With r²SCAN, we obtain for monoclinic Ru$_{3}$Ca$_{2}$O$_{8}$ [C2/m, #12] a K$_{0}$ of 136 GPa.
Calculations on rhombohedral AuRb$_{2}$Fr$_{3}$Sb$_{2}$ [R-3m, #166] with r2SCAN+rVV10 yield an effective mass of electrons of 0.18 mₑ.
Calculations on cubic SnMgRb$_{2}$F$_{6}$ [Fm-3m, #225] with r²SCAN yield an effective mass of electrons of 1.40 mₑ.
With r2SCAN+U, we obtain for maricite FeNaPO$_{4}$ an avg. Bader vol. (Na) of 7.9 Å^3, an avg. Bader vol. (Fe) of 10.6 Å^3, an avg. Bader vol. (P) of 2.8 Å^3 and an avg. Bader vol. (O) of 14.7 Å^3.